Crystal  Space group  Case  experiment  Method  Remark  Total (electronic + ionic) dielectric constant
LuSi₂NbO₈  I4̄m2, #119  -  -  PBE  -  15.0
NiAs-type MgTe  P63/mmc  -1% biaxial strain in the (10-10) plane  unstrained MgTe (β, wurtzite, P63mc): static permittivity = 6.1  PBEsol  -  18.2
LiOH  P4/nmm  -0.8% uniaxial strain along [110]  -  PBE+D3(BJ)  -  7.1
wurtzite aluminum nitride  P6₃mc, #186  under biaxial strain of +2% in the (0001) plane, other dimensions fixed  unstrained AlN (P63mc): static permittivity = 8.8 (at 10 GHz)  PBEsol  -  9.1
TiO2  Fd-3m  -  TiO2 (phase not stated): static permittivity = 100 (typical value)  PBEsol  -  7.1
α-quartz beryllium fluoride  -  sheared by +1.5% between the [112̄0] and [0001] axes  -  PBE  -  3.4
Na₃AuO  Pm3̄m, #221  -  -  PW91  doubtful  11.8
cristobalite-like boron phosphate  -  biaxially strained by +1.6% in the (001) plane  -  PBEsol  -  4.8
rocksalt lithium chloride  Fm3̄m, #225  -  static permittivity = 11.86 (290 K)  PBEsol  -  11.4
YSc₂InN₄  I4̄m2, #119  -2% [110] uniaxial strain  -  PBEsol  doubtful  64.2
rosiaite-type lead metaantimonate  -  -  -  r²SCAN  -  16.1
NaSbO2  P4mm  -2% biaxial strain in the (110) plane  -  PBEsol  doubtful  17.3